Calculated properties

Compound, Space group, Case, Theory, Remark, Result, experimental value
zinc germanium nitride, P3m1, "Hᵢ⁰, 36-site supercell, all Δμ = 0 relative to the elemental phases", PET-OMat-S+D3(BJ) (machine-learned potential), -, energy of formation 0.27 eV, -
Sn₄GeS₅Se₅, P3m1, -, PBE+D3(BJ), -, cell length a 3.705 angstrom; c-axis lattice parameter 29.29 angstrom, -
Si₃C₂Ge(100) slab, Imm2, 8.1-Å-thick slab, LDA, -, ionization energy 5.24 eV, -
AlBSb2, R3m, "Zn substituting for B, 1 in 7", r2SCAN, -, average DOS within approximately ±0.4 eV of the Fermi level 0.144 states/eV per atom, -
WMoS3Se, Cm, -, PBEsol, doubtful: it includes the strain energy of another functional's geometry, formation energy -0.88 eV atom⁻¹, -
carbon, Fd3̄m, "Liᵢ⁰, 32-atom host supercell", PBE, -, maximum change in position of a host atom 0.091 angstrom, -
titanium nitride(110) slab, -, 9.0-Å-thick slab, PBEsol, -, WF 3.17 eV, TiN (Fm-3m): work function 3.74 eV (approximate value)
Zn₄Te₂SeS, P4̄2m, "Te_S⁰, 32-site supercell, all Δμ = 0 relative to the elemental phases", revPBE, doubtful: it includes the strain energy of another functional's geometry, energy of formation 0.86 eV, -